DFT results

| Compound | Symmetry | System | Functional | Result |
|---|---|---|---|---|
| BCaGaO4 | Ccc2 | boron-site vacancy | r2SCAN with HSE06 band edges | (-1/-2) charge transition level above the VBM 3.78 eV; (-1/-2) charge transition level below the CBM 2.07 eV; (-2/-3) charge transition level above the VBM 4.39 eV; (-2/-3) charge transition level below the CBM 1.46 eV |
| YAlO3 | Pnma | Mg on Y's site | r2SCAN with HSE06 band edges | (0/-1) charge transition level above the VBM 1.12 eV; (0/-1) charge transition level below the CBM 6.24 eV |